DFT results

With PBEsol, we obtain for a neutral Sn-on-Pt antisite defect (Sn$_{\mathrm{Pt}}$) (8-fold site) in Sn$_4$Ni$_3$Pt$_2$ (#156) (supercell size: 36 atoms) an electronic density of states near the Fermi level (within about 0.4 eV) of 0.458 states/eV per atom. With HSEsol, we obtain for Pd$_4$PtFe$_5$ (#123) an electronic density of states near the Fermi level (within about 0.4 eV) of 0.435 states/eV per atom, a spin polarization near E$_F$ of -56.31 % and a largest single-site spin moment (m$_{max}$) of 3.492 μ_B. Calculations on BiZnPd$_5$ (#123) with MS1 yield an electronic density of states near the Fermi level (within about 0.4 eV) of 0.559 states/eV per atom. Calculations on neutral interstitial In (In$_{\mathrm{i}}$) in ordered MgIn$_{4.5}$Ga$_{0.5}$ (#123) (supercell size: 24 atoms) with optB88-vdW (remark: doubtful) yield an electronic density of states near the Fermi level (within about 0.4 eV) of 0.388 states/eV per atom. With r²SCAN, we obtain for Ir$_2$Y$_5$ (#15) an electronic density of states near the Fermi level (within about 0.4 eV) of 0.935 states/eV per atom. Calculations on Cu$_8$Au$_2$Si (#12) with r²SCAN yield an electronic density of states near the Fermi level (within about 0.4 eV) of 0.294 states/eV per atom. With r²SCAN, we obtain for a Ca dopant on an In site (Ca$_{\mathrm{In}}$) in CuAl2-type In$_2$Ag (1 out of 16) an electronic density of states near the Fermi level (within about 0.4 eV) of 0.366 states/eV per atom. With PBEsol, we obtain for Cu3Al (I4/mmm) an electronic density of states near the Fermi level (within about 0.4 eV) of 0.295 states/eV per atom.